When TiNbSb (space group I4/mmm) is calculated with r²SCAN (remark: without LO-TO splitting), the maximum zone-center phonon frequency (no LO-TO splitting) is 260 cm-1. When K2BaSnI6 (space group R3, rhombohedral) is calculated with r²SCAN, the direction-averaged optical dielectric constant is 3.612, the long-wavelength refractive index n∞ averaged over polarisation directions is 1.901 and the refractive index difference ne − no is 0.006. We ran r²SCAN+rVV10 on CuSiS3 (space group C2/m, monoclinic) and found that its wavenumber of the lowest-lying optical phonon at the Brillouin zone centre (negative if imaginary) is 60.53 cm-1. When Ag2Ga2S3Te (space group C2) is calculated with GGA-PBEsol, the bulk elastic modulus is 63 GPa. We ran WC on dolomite-type BaB2SnO6 (remark: doubtful: it includes the strain energy of another functional's geometry) and found that its E_form is -2.45 eV atom⁻¹. When NbAu5 (space group Cmmm, orthorhombic) is calculated with r²SCAN, the wavenumber of the lowest-lying optical phonon at the Brillouin zone centre (negative if imaginary) is 52.52 cm-1. When BaMgPdCd (space group R3m, rhombohedral) is calculated with HSEsol, the single-crystal elastic constant C13 is 17.49 GPa, the single-crystal elastic constant C33 is 51.96 GPa, the single-crystal elastic constant C44 is 10.04 GPa, the Poisson's ratio νH in the Hill approximation is 0.325, the polycrystalline longitudinal sound velocity is 3.132 km s⁻¹ and the speed of sound (shear waves, polycrystal) is 1.596 km s⁻¹. When ordered Ga0.5Al0.5N (space group R3m, rhombohedral) (ε_[11-20] = +1%, uniaxial) is calculated with GGA-PBEsol, the volume is 11.0 Å³ per atom.